Computed values

formula  space group  case  theory  remark  result
La3N6Nb2  I4/mmm  r2SCAN structure  HSE06 + Boltzmann transport with a constant mean free path  the same calculation in r2SCAN missed its lab check; so anisotropic that a polycrystal's value can lie far from the mean; numerically unsure, as it hardly conducts in one direction  ordinary Hall effect (OHE) coefficient in a weak a-axis magnetic field at 295 K (negative for electrons) -6.15 ×10⁻¹⁰ m³/C; initial slope dρ_H/dB of the ordinary Hall resistivity at 295 K for B ∥ c (negative if electron-like) -11.5 ×10⁻¹⁰ m³/C; orientation-averaged normal Hall coefficient at 295 K (low field, negative for n-type conduction) -7.92 ×10⁻¹⁰ m³/C
gaseous SiCl(OMe)  -  name: chloro(methoxo)silicon  ωB97X-D3(BJ)  -  zero-point energy 1.207 eV; lowest harmonic frequency 57 cm-1; highest vibrational frequency in the harmonic approximation 3159 cm-1
AlN(0001), with NH2 on three in four of the top Al atoms and NH3 on the rest  -  reaction N-H* + Ru(EtCp)2 → N-Ru(EtCp)* + EtCpH (Ru(EtCp)2 = bis(ethylcyclopentadienyl)ruthenium), 1.00 nm² cell, gas at 10 Pa  transition-state theory on rev-vdW-DF2//r2SCAN+rVV10  this method missed its lab check on sticking probabilities; a lower path may exist; crowded by its periodic images; the polar slab has an unscreened field  log10 of net reaction events per site per second at 150 °C, disregarding competing reactions -32.8; log10 of net reaction events per site per second at 250 °C, disregarding competing reactions -26.7; log10 of net reaction events per site per second at 350 °C, disregarding competing reactions -22.4; log10 of net reaction events per site per second at 450 °C, disregarding competing reactions -19.4
oxygen-doped wurtzite Al0.83Sc0.17N (12.5% of the anion sites) with 4.17% compensating cation vacancies  -  stress-free, one quasi-random Al38Sc8N42O6 cell  DFT-LDA  the same calculation in r2SCAN+rVV10 missed its lab check  kt2 (electromechanical coupling) 18.0 %
gaseous Te(iPr)Cl  -  name: chloro(isopropyl)tellurium  binary-encounter-Bethe (BEB) theory on Hartree-Fock orbitals with an ωB97M-V threshold  not checked against measurements  peak total electron-impact ionisation cross-section 16.1 Å²; E(σ_max) for electron-impact ionization 66 eV
gaseous HfMeCl  -  name: chloro(methyl)hafnium  ωB97M-V//ωB97X-D3(BJ)  -  ground-state multiplicity 1
amorphous multicomponent oxide with In, Ga and Zn cations in a mole ratio of 1:1:4  -  Ga atom (neighbours O at 1.83, 1.85, 1.85 and 1.87 Å; nearest metal In at 2.86 Å; 3.19 Å from the defect) at interstitial H (charge 0; as H on metal; nearest metals Zn at 1.7 Å, Zn at 1.8 Å, Ga at 3.1 Å, Ga at 3.2 Å and Zn at 3.7 Å)  HSE06 on r2SCAN geometries  a learned potential made the glass; the structure isn't a minimum in HSE06; this form is never the stable one in HSE06  s contribution to the local spin moment in the PAW sphere -0.002 electrons; α minus β p-electron population in the atom's PAW sphere -0.003 electrons; d-orbital spin population in the atom's PAW sphere 0.003 electrons
2H-WS2  P63/mmc  interstitial H next to interstitial H, 2H polytype, at the measured lattice, charge 0, C2h symmetry, local vibrational mode: the 3rd highest of 5, mainly a rattling of the whole H2 molecule  DFT (PBEsol)  -  harmonic vibrational frequency 637 cm-1
slab model of the monoclinic Hf0.5Zr0.5O2 (001) surface (P21/c, free-standing, 2 cation layers)  -  Hf and Zr in alternate planes, in-plane lattice relaxed, with areas as cut, bare  r2SCAN+rVV10  not checked against measurements; the film left that phase as it relaxed, and what it became depends on the search  mean cation Bader charge Q_B in cation layer 1 from the surface, averaged over the upper and lower faces 2.60 e
ZrO2 (polar orthorhombic, No. 29) doped with Sr and Mo on 6.25% and 6.25% of the cation sites respectively  -  stress-free, one quasi-random Zr28Sr2Mo2O64 cell  r2SCAN meta-GGA  the polar phase is strongly distorted; functionals disagree widely  orientationally averaged static dielectric constant, clamped cell 55.6; κ along the long axis a (static, fixed strain) 23.5; ε_22^S (static) 35.7; ε_33^S (static, polar axis c) 107.8
amorphous InZnO_x (In/Zn = 1/5)  -  Zn atom (bonded to 4 O at 1.93 to 2.00 Å) (the lower in coupling of 2 such), defect-free, quenched sample 2  r2SCAN meta-GGA  such values missed their lab check; a learned potential made the glass  C_Q (e²qQ/h) of ⁶⁷Zn -8.2 MHz; asymmetry parameter of the nuclear quadrupole interaction 0.81
diamond cubic Si  -  carbon–chromium defect pair (C_Si–Cr_i), in its lowest form at each charge  r2SCAN meta-GGA  the pair may not be bound  relaxation volume (charge state +1, electron reservoir at the VBM) -15.3 Å^3; relaxation volume of the defect with charge +1, electron chemical potential at the CBM -18.1 Å^3; biaxial strain coefficient of the defect formation energy ((001) plane, tensile positive), lowest value over all orientations, charge state +1, Fermi energy at the valence-band edge 97 meV/%; max. slope of formation energy vs. (001) biaxial tensile strain across orientational variants of the defect, q = +1, E_F = VBM 156 meV/%; minimum ∂E_form/∂ε over orientations, uniaxial tension along [110] with lateral relaxation, charge state +1, Fermi level at E_v 46 meV/%; upper limit over orientations of the formation energy vs. tensile strain slope, uniaxial stress along [110], charge +1, Fermi energy at the valence band edge 87 meV/%
single gas-phase pair of neutral Mo and Pd atoms  -  lowest electronic state found, the interaction energy over the bare nuclei's repulsion  scalar-relativistic r2SCAN  not checked against measurements  Coulomb screening factor for atoms 1.3 Å apart 0.00211; Coulomb screening factor for atoms 1.4 Å apart 0.00139; Coulomb screening factor for atoms 1.5 Å apart 0.000904; Coulomb screening factor for atoms 1.6 Å apart 0.000575; Coulomb screening factor for atoms 1.8 Å apart 0.000162; Coulomb screening factor for atoms 2 Å apart -3.46e-05
CCHCHCO* → CHCHC* + CO* on Ni(111)  -  -  RPBE//rev-vdW-DF2  not checked against measurements  Δ_rE for separately adsorbed species -0.63 eV
amorphous multicomponent oxide with In, Ga and Zn cations in a mole ratio of 1:1:2  -  90 O atoms, defect-free, quenched sample 3  r2SCAN meta-GGA  not checked against measurements; a learned potential made the glass  average initial-state O 1s binding energy shift of the 3 atoms bonded to 2 In and 1 Zn, relative to the average over all O atoms -0.19 eV; average initial-state O 1s binding energy shift of the 8 atoms bonded to 2 In and 2 Zn, relative to the average over all O atoms 0.04 eV; average initial-state O 1s binding energy shift of the 4 atoms bonded to 3 In and 1 Zn, relative to the average over all O atoms 0.10 eV; mean initial-state ΔE_B(O 1s) of the 3 atoms bonded to 1 In, 2 Ga and 1 Zn (vs. mean of all O) 0.42 eV; mean initial-state ΔE_B(O 1s) of the 8 atoms bonded to 1 In, 1 Ga and 1 Zn (vs. mean of all O) -0.27 eV; mean initial-state ΔE_B(O 1s) of the 7 atoms bonded to 1 In, 1 Ga and 2 Zn (vs. mean of all O) -0.03 eV
PdSi  Pnma  Pd-Si divacancy  r2SCAN meta-GGA  this method missed its lab check on diffusion in compounds  defect formation energy (effective), E_f^eff, for the on-stoichiometry crystal at 300 °C 1.49 eV
h-BN-like GaN with 8.33% B substitution on the cation sublattice, layers constrained to be planar  -  clamped to the wurtzite phase's (0001) plane at +1% biaxial strain, one quasi-random Ga44B4N48 cell  r2SCAN+rVV10  not checked against measurements  energy referenced to the wurtzite film 449.2 meV per formula unit
NTa2  P-31m  W in solid solution, rich limits set by the pure elements or spontaneous vacancies, ignoring other compounds  PBEsol on r2SCAN geometries  the same calculation in r2SCAN missed its lab check  equilibrium E_a for Ta-vacancy-assisted diffusion from the ground-state site, Ta-rich 6.38 eV; N-rich equilibrium activation enthalpy of diffusion via V_Ta, with its most stable site as the zero of energy 4.80 eV
P21/c ZrO2 co-doped with 3.12% Al on the cation sublattice and 1.56% F on the anion sublattice  -  stress-free, one quasi-random Zr31AlO63F cell  DFT-LDA  -  orientationally averaged static dielectric constant, clamped cell 19.2; smallest eigenvalue of the static ε_r tensor at zero strain change 15.8; intermediate principal component of the static permittivity tensor (clamped) 20.2; largest principal low-frequency dielectric constant, clamped (fixed strain) 21.5
gas-phase reaction Te(iPr)Cl → TeCl + iPr  -  -  a collision-limit estimate on ωB97M-V//PBE0-D3(BJ)  not checked against measurements; spin-orbit coupling is treated only roughly  upper bound on log10(k∞/s⁻¹) at 200 °C -3.7; upper bound on log10(k∞/s⁻¹) at 300 °C 0.2; upper bound on log10(k∞/s⁻¹) at 400 °C 2.9
the aqueous equilibrium [Ni(H2O)6]²⁺ + H2NSO3⁻ ⇌ [Ni(H2NSO3)(H2O)5]⁺ + H2O  -  ligand, in any protonation state: sulfamate  PBE0-D3(BJ)/SMD//B3LYP-D4 with no outer waters  the same calculation in ωB97M-V/SMD missed its lab check; the method's mean absolute error on like measurements is 8.8 log units; a structure keeps a stray imaginary mode  common logarithm of the equilibrium binding constant at 25 °C 5.0
CHNH* dissociation to HCN* + H* at the (321) surface of molybdenum  -  -  rev-vdW-DF2  this method missed its lab check  barrier height from the adsorbed reactant to the transition state 1.13 eV
polar orthorhombic (Pca21) HfO2 with La on 6.25% of the cation sites and compensating vacancies on 1.56% of the O sites  -  (111) film at 0% biaxial strain, one quasi-random Hf30La2O63 cell, single domain, axis 1 the long one and 3 along the polarization as counted from fluorite  r2SCAN+rVV10  not checked against measurements  elastic tensor component C11 368 GPa; elastic tensor component C22 376 GPa; elastic tensor component C33 379 GPa; elastic tensor component C23 128 GPa; elastic tensor component C13 113 GPa; elastic tensor component C12 142 GPa
Al adatom on the Al-terminated D0_22 Al3V(101) surface  -  ideal cut, lowest-energy termination  r2SCAN + transition-state theory with r2SCAN vibrations  this method missed its lab check on pure metals' adatoms; uses lower magnetic states in which it wasn't relaxed; this ideal face wouldn't be stable in equilibrium  log10 D of the defect itself, not weighted by its concentration, in cm²/s at 300 °C along [010] -8.8
single gas-phase pair of neutral I and Ir atoms  -  lowest electronic state found, relative to the separate atoms  scalar-relativistic r2SCAN  not checked against measurements  interaction energy at a separation of 0.4 Å 8706.5 eV; interaction energy at a separation of 0.45 Å 6053.9 eV; interaction energy at a separation of 0.5 Å 4361.0 eV; interaction energy at a separation of 0.6 Å 2429.8 eV; interaction energy at a separation of 0.7 Å 1401.8 eV; interaction energy at a separation of 0.8 Å 831.7 eV
I adatom on the Si-terminated (111) surface of NiSi2  -  -  detailed balance with unit sticking on RPBE//rev-vdW-DF2  the same calculation in rev-vdW-DF2 missed its lab check on binding energies  desorption rate constant at 200 °C, log10(k/s⁻¹) -7.6; desorption rate constant at 300 °C, log10(k/s⁻¹) -3.9; desorption rate constant at 400 °C, log10(k/s⁻¹) -1.3
O-vacancy defect near the interface of an amorphous Al2O3 film on amorphous InGa3Zn2O8  -  2.8 Å into the amorphous InGa3Zn2O8 from interface 2, at a site bonded to 3 Ga + 1 Zn  HSE06 hybrid DFT  one site in one model; a metastable level; the glass itself may hold the carrier; this method missed its lab check  thermodynamic charge-state transition energy (+1/0) measured from the valence band top of amorphous InGa3Zn2O8 2.41 eV; thermodynamic transition level (+1/0), energy below the conduction band minimum of amorphous InGa3Zn2O8 0.45 eV; thermodynamic charge-state transition energy (+1/0) measured from the valence band top of amorphous Al2O3 2.02 eV; thermodynamic transition level (+1/0), energy below the conduction band minimum of amorphous Al2O3 3.42 eV
elementary step CH3NH2* → CH3* + NH2* on NiAl(110) with mixed Al/Ni termination  -  -  optB88-vdW//rev-vdW-DF2  not checked against measurements  Δ_rE for separately adsorbed species 0.37 eV
homogeneous gas reaction in which WF6 and SiH(CH3)3 swap ligands to yield WHF5 and SiF(CH3)3  -  -  PW6B95-D3(BJ)//ωB97X-D3(BJ)  not checked against measurements; part of the path wasn't followed, so the barrier may be higher  enthalpic barrier at 298 K from infinitely separated reactants along the singlet reaction path 72.9 kJ mol⁻¹
O-adsorbed monolayer MoS2 at a coverage of 0.7 O nm⁻²  -  reaction H2O(g) → O(surface) + H2(g), 1.40 nm² cell  RPBE//r2SCAN+rVV10  not checked against measurements  integral reaction energy at this coverage, averaged from zero coverage 2.10 eV
(0001)-oriented α-Al2O3 with a hydroxylated surface, 15.3 bridge-bonded OH per nm²  -  reaction O-H* + Hf(OtBu)4 → O-Hf(OtBu)3* + tBuOH (first ligand exchange), 1.37 nm² cell  r2SCAN+rVV10  -  Hf–O distance for the bond formed in the reaction, in the product 2.03 Å
ZnO(0001) (wurtzite, hydroxylated, 5.6 bridging OH/nm²)  -  surface Zn atom (bonded to 3 O, and to F of the adsorbate; 1.2 Å below the adsorbate-free surface's top heavy atom) beside reacted HF (split into F (on Zn) and H (on O)), coverage 0.92 per nm²  r2SCAN ΔSCF on r2SCAN+rVV10 geometries  its lab check passed, but had no case like this; the slab has an unscreened polarization field; other products may be lower  final-state component of the Zn 2p3/2 CLS (referenced to the substrate line) 0.35 eV